{"formula": "SnO2 (P42/mnm) with Sb on 4.17% of the Sn sites (1.1×10²¹ cm⁻³)", "case": "periodic array of neutral dopants, at the undoped r2SCAN lattice, no spin-orbit coupling", "xc": "r²SCAN", "remark": "not checked against measurements", "free electrons per dopant": 1}
{"formula": "wurtzite AlN with 16.7% Lu on the cation sublattice", "case": "zero stress, one Al40Lu8N48 special quasirandom structure (SQS)", "xc": "HSE", "remark": "not checked against measurements", "lattice constant a [Å]": 3.213, "lattice parameter c [Å]": 5.046}